Simulation summary

crystal, space group, case, theory, remark, lowest Γ-point phonon frequency excluding acoustic modes (imaginary reported as negative) [cm^-1]
PCl2, P-1, -, vdW-DF-C09, -, 79.51
Ag7Ni, C2/m, -, EAM (force field), -, 57.15
WMo10, C2/m, -, PET-OMat-S (machine-learned potential), -, 85.10
Li2BaSnO4, I-42m, -, MACE-MPA-0 (machine-learned potential), -, 118.8
PtCo3Al4, P4/mmm, -, PBEsol, -, 69.48
GeSeTe, -, "free-standing 2D crystal, -1% biaxial strain in its plane", PBEsol, -, 74.09
WPt5, P4/mmm, -, r2SCAN, -, 44.11
SrCa3Cu4, P3m1, -, PET-OMAD-S (machine-learned potential), -, 23.56
CaV2Se4, C2/m, -, PET-OMat-S (machine-learned potential), -, 103.8
Nb2CSe2, R-3m, started as R-3m, optB88-vdW, -, 105.2
Ta4Ni3, P6/mmm, -, EAM (force field), -, 70.90
C10H12Br2CuN4O2, P-1, -, r²SCAN+D3(BJ), -, 35.84
Hf6Bi2As, P-62m, -, PBEsol, -, 51.39
CH3N3O2S, P-1, -, PET-MAD-S 1.6+D3(BJ) (machine-learned potential), -, 55.56
La2SnI2, R-3m, -, PET-OMat-S+D3(BJ) (machine-learned potential), -, 53.39
CuPdN2, I-42d, -, PET-OMat-S (machine-learned potential), -, 25.84
EuAuZn2Ge, I4mm, -, PET-OMat-S (machine-learned potential), -, 64.50
Mo16AgAu, C2/m, -, PBEsol, -, 47.85
MoIr2Co, Ama2, -, PET-OMat-S (machine-learned potential), -, 94.06
Ca2ZnSb2, C2/m, -, SevenNet-l3i5 (machine-learned potential), -, 33.97
Zr3Nb2C4, C2/m, -, PET-MAD-S 1.6 (machine-learned potential), -, 154.9
Al3In3N3P2As, P1, -, PET-OMat-S (machine-learned potential), -, 28.26
CdZn3Se2Te2, Pmm2, -, PBEsol, -, 37.13
Pb2CdHgSe4, I-42m, -, LDA, -, 14.40
FeTi2Si2, P4/mbm, -, PET-OMat-S (machine-learned potential), -, 105.5
NiAu5, C2/m, -, PET-OMat-S (machine-learned potential), -, 43.34
W3Te4, P63/m, -, LDA, -, 54.25
RbMgAgTe2, Cmme, -, PET-MAD-S 1.6 (machine-learned potential), -, -28.70
Ni4Cu3, I4/mmm, -, r2SCAN, doubtful, 125.4
Hg2Be4SeTe5, P3m1, -, PBEsol, -, 12.72
MgCd4S4Se, Imm2, -, PET-MAD-S 1.6 (machine-learned potential), -, 38.16
Tl2PbSe3, C2/m, -, PET-OMAD-S (machine-learned potential), -, 24.70